{"compound": "tetragonal Al₂Zn₂Y", "space_group": "No. 139", "system": "neutral antisite Y on the Al sublattice, 25-site supercell", "method": "DFT (r2SCAN)", "mean outward shift of the defect site's first shell of neighbours [Å]": 0.115, "largest shift of a host atom [Å]": 0.174}